Simulation summary

pristine am-InGaZnO$_{4}$ surface, surface Zn atom (bonded to 3 O, and to O of the adsorbate; 1.6 Å below the adsorbate-free surface's top heavy atom) beside intact adsorbed W(CO)6, coverage = 0.86/nm2 / r2SCAN ΔSCF on r2SCAN+rVV10 geometries (remark: its lab check passed, but had no case like this; one small patch, and a learned potential made the glass; a bond of the surface opens) / Zn 2p3/2 binding energy shift relative to the substrate peak 0.30 eV / initial-state part of BE(Zn 2p3/2) − BE(substrate Zn 2p3/2) 0.15 eV / Zn 2p3/2 final-state shift vs. the substrate line 0.15 eV